Calculated properties

Formula; Space group; Case; Theory; ΔE_sub [eV]
rhombohedral gallium(II) sulfide; R-3m; Ge at the Ga position, 1 in 14; rVV10; 1.8
orthorhombic zinc silicon nitride; Pna2_1; vanadium at the Si position, 1 in 8; hybrid DFT (HSE06); 1.2